DFT results

Formula	Space group	Case	Method	Remark	Result
amorphous In-Ga-Zn oxide (In:Ga:Zn = 3:1:2)	-	O atom (bonded to 3 In and 1 Ga; 3.72 Å from the defect) at an O vacancy holding two H (charge +2; as one H on metal and a hydroxyl; the missing O was bonded to 1 In and 2 Zn; nearest metals Zn at 1.9 Å, Zn at 2.0 Å, In at 2.1 Å, In at 3.3 Å and Ga at 3.4 Å)	HSE06 on r2SCAN geometries	such values missed their lab check; a learned potential made the glass	C_Q(¹⁷O) 1.79 MHz
hexagonal Co (cobalt)	No. 194	free-standing 0.79 nm thick (0001) film, 4 atomic layers thick, top surface covered by an ordered hydrogen overlayer at 9.6 atoms nm⁻²	r2SCAN on rescaled PBEsol geometries	-	largest local magnetic moment on any atom 1.94 μ_B; lowest site magnetic moment (largest moment taken as positive) -0.01 μ_B; net total of the atom-resolved magnetic moments (9-atom cell) 14.84 μ_B